Simulation summary

Crystal & Space group & Theory & Remark & Energy of mixing from Cu3SbSe4 and Cu3SbTe4 in the I-42m structure [meV/atom] \\
\hline
Cu$_{3}$SbTe$_{2}$Se$_{2}$ & C2 & r2SCAN meta-GGA & doubtful: it includes the strain energy of another functional's geometry & 8.519 \\